Simulation summary

[RPBE] chlorine-containing Σ = 13 (510)[001] symmetrical tilt boundary in body-centred cubic Mo, areal solute density 1.32 atoms/nm² (remark: the same calculation in r2SCAN missed its lab check): ΔE_seg of the lowest-energy segregation site vs. the most stable bulk Mo site (negative = favourable) = -2.27 eV
[DFT (r2SCAN)] nitrogen incorporated in place of oxygen in a low-density amorphous InGaZnO4 network (mass density 5.24 g/cm³) (remark: a learned potential made the glass; not checked against measurements, and a related check on crystals missed): σ of ε(+1/-1) over sites = 0.22 eV, standard deviation over sites of the (+1/-1) transition level above the valence band maximum = 0.23 eV
[HSE06 ΔSCF on r²SCAN+rVV10 geometries] NH2-terminated α-cristobalite SiO2(101) (4.9 NH2/nm²), Hf atom (in Cl3Hf; bonded to 3 Cl, and to 3 N of the surface) of the adsorbed product of the step N-H* + HfCl4 → N-HfCl3* + HCl, θ = 0.61 nm⁻² (remark: its lab check passed, but had no case like this; one of several forms of this termination; the surface is metastable, as it has a lower form; its calibration, in a metal, may not carry over; the product may have lower forms; less sure for a transition metal in a compound): E_B(Hf 4f7/2) (adsorbate-free surface E_vac = 0, calibrated to one experimental line) = 21.07 eV
[r²SCAN+rVV10//rev-vdW-DF2] atomic N adsorbed on Mo/Si-terminated tetragonal MoSi2(110) (remark: the same calculation in rev-vdW-DF2 missed its lab check): formation energy (reference species: NH3(g), H2(g)) = -0.60 eV
[LAK on r²SCAN geometries] amorphous indium gallium zinc oxide with an atomic ratio of In:Ga:Zn = 10:1:1, O atom (bonded to 3 In and 1 Zn; 2.77 Å from the defect) at an O vacancy holding two H (charge 0; as two H on metals; the missing O was bonded to 3 In and 1 Zn; nearest metals In at 2.1 Å, In at 2.2 Å, Zn at 2.3 Å, In at 3.1 Å and In at 3.2 Å) (remark: such values missed their lab check; a learned potential made the glass): nuclear quadrupole coupling constant C_Q of ¹⁷O = 3.62 MHz
[r²SCAN-D4//ωB97X-D3(BJ)] reaction IrF2(g) + e⁻ → IrF⁺(g) + F⁻(g) + e⁻ (remark: not checked against measurements): thermodynamic energy threshold E_thr at 0 K = 10.98 eV
[r²SCAN+rVV10] bare Ru(0001), tetrakis(tert-butoxo)hafnium adsorbed on a full inhibitor layer of pyridine (bound by pyridine → pyridine*; 2.5 per nm²), 1.57 nm² cell (remark: not checked against measurements): non-dissociative adsorption energy (negative if bound) = -1.23 eV
[rev-vdW-DF2//r²SCAN+rVV10] Si3N4 (amorphous, surface NH2: 4.3 nm⁻², surface NH: 4.3 nm⁻²), etch step (*N)SiF3 + H2O(g) → *NH + SiF3(OH)(g) (H2O breaking the last Si-N back bond; once the site has reacted with 2 HF; the site also has a dative bond to *NH2), reacting Si initially bonded to three F (1.61, 1.61, 1.63 Å) and two N (1.73, 2.15 Å), breaking the 1.73 Å bond, cell area 1.16 nm² (remark: r2SCAN+rVV10 missed its lab check on barriers; its edge-sharing tetrahedra may be unusually reactive; one patch of a glass that a learned potential made; one site of one small amorphous model; the surface is metastable, as it has a lower form): reaction barrier measured from the adsorbed initial state = 1.14 eV, barrier height relative to the separated reactants = 0.73 eV, activation energy of the reverse reaction starting from the adsorbed products = 1.47 eV
[r²SCAN+rVV10//rev-vdW-DF2] the reaction cyclo[C(CH3)(SiI)CHCHCHCH]* → cyclo[C(CH3)(Si)CHCHCHCH]* + I* on Si-terminated PtSi(011) (axes b < a < c) (remark: not checked against measurements): reaction energy for separately adsorbed reactants and products = -0.39 eV
[HISS + transition-state theory with a kT/h prefactor] O-vacancy defect near the interface of an amorphous SiO2 film on amorphous InGaZnO4, 0.7 Å into the amorphous InGaZnO4 from interface 2, total charge +1, reaction: H in the O vacancy → the vacancy + H on a nearby anion (remark: one path at one site in one model; the products have a lower arrangement; not checked against measurements): zero-point-corrected log10 of the reverse reaction rate in s⁻¹ at 125 °C = 1.9, zero-point-corrected log10 of the reverse reaction rate in s⁻¹ at 400 °C = 6.6
[PBEsol ΔSCF on r²SCAN+rVV10 geometries] clean RuAl(110) surface, C atom (bonded to H and 2 C, and to Ru of the surface) of intact adsorbed Ru(EtCp)2, θ = 1.00 nm⁻² (remark: its lab check passed, but had no case like this; partly dissociated, with a bond stretched by over 18%; at best metastable, as a reacted form is lower): carbon 1s electron binding energy below the Fermi level after calibration against a single experimental peak = 284.52 eV
[DFT (r2SCAN)] amorphous Ga2O3, O atom (bonded to 3 Ga; 3.60 Å from the defect) at an O vacancy holding two H (charge +2; as one H on metal and a hydroxyl; the missing O was bonded to 3 Ga; nearest metals Ga at 1.8 Å, Ga at 1.8 Å, Ga at 2.6 Å, Ga at 3.1 Å and Ga at 3.5 Å) (remark: such values missed their lab check; a learned potential made the glass): nuclear quadrupole coupling constant C_Q of ¹⁷O = 6.01 MHz, quadrupole asymmetry parameter η = 0.24